First-principles data

[r²SCAN] La7PtNb24O72 [P1, no. 1]: crystal density = 5.17 g/cm3, E_hull (compound itself excluded from the hull) = 40 meV per atom, cohesion energy = 6.78 eV/atom
[r²SCAN+U] K6Co2O7 [P21/c, no. 14]: crystal density = 2.84 g/cm3, E_hull (compound itself excluded from the hull) = -14 meV per atom